Simulation summary

crystal & system & functional & remark & result \\
\hline
•N≡Si2Al dangling bond with an added F, near the interface of Si$_{3}$N$_{4}$ on polar-face Al$_{0.25}$Ga$_{0.75}$N & interface 1, a-Si$_{3}$N$_{4}$ on the metal face of Al$_{0.25}$Ga$_{0.75}$N(0001), 1.1 Å into the Si$_{3}$N$_{4}$ & HSE06 & one site in one model; the passivant doesn't stay bonded at the defect; the defect moves or rebonds away from this site & total spin magnetic moment (q = -1) 1 μ_B; F–Si bond length, the shortest bond of the F atom, in charge state -1 1.685 angstrom; intrinsic atomic orbital (IAO) partial charge of F in charge state -1 -0.50 e; maximum Hirshfeld spin moment on a single atom (N), charge state -1 0.55 μ_B \\
gas-phase ligand-exchange reaction WH$_{2}$Br$_{3}$ + AlH$_{3}$ → WH$_{3}$Br$_{2}$ + AlH$_{2}$Br & - & ωB97X-D3(BJ) & - & distance between the newly bonded W and H atoms in the first product 1.68 angstrom; MBO(W–H) for the new bond in the first product 0.96; q$_{Hirshfeld}$(W) in product 1 0.35 e; Al-Br distance (new bond, second product) 2.25 angstrom; Al-Br Mayer BO (bond formed, product 2) 1.18; Hirshfeld (stockholder) charge on the second product's Al atom 0.49 e \\
Mn-for-Ti substitution at the (113) twin boundary of C54-TiSi$_{2}$ & areal solute density 1.4 atoms/nm², lattice parameters ordered a < b < c & LDA + Landauer transport & the same calculation in r2SCAN missed its lab check on pure metals' clean boundaries; what a magnetic solute adds depends strongly on the functional; the functionals differ on the solute's moment; may not be converged; its magnetic state is unsure & increase in resistance-area product over the clean boundary 0.24 fΩ m²; area-normalized resistance 1.91 fΩ m²; average electron reflection coefficient 53.3 %; specific Landauer conductance (per unit area) 0.2798 ×10¹⁵ S/m² \\
Ir(111)-(2×2) with 0.25 ML of O in fcc sites & surface Ir atom (bonded to O and 9 Ir, and to C of the adsorbate; 1.0 Å below the adsorbate-free surface's top heavy atom) beside intact adsorbed CoCp(CO)2, surface concentration Γ = 0.98 nm⁻² & RPBE ΔSCF on r2SCAN+rVV10 geometries & its lab check passed, but had no case like this; at best metastable, as a reacted form is lower; a bond of the surface opens & Ir 4f7/2 core-level binding energy relative to E$_{F}$ (calibrated against one experimental peak) 61.05 eV; Ir 4f7/2 binding energy shift relative to the substrate peak 0.24 eV \\